First-principles data

| crystal | system | theory | remark | ΔE_seg for the lowest-energy segregation site, bulk CoSi2 substitutional reference (negative = attractive) [eV] |
|---|---|---|---|---|
| Sn substituting for Si at the Σ11 (113)[1-10] symmetric tilt grain boundary in fluorite CoSi2 | one solute atom per 0.94 nm² | PBEsol | not checked against measurements | -0.88 |